First-principles data

CaPdBi (space group Pnma) / PBEsol / electronic density of states near the Fermi level (within about 0.4 eV): 0.451 states/eV per atom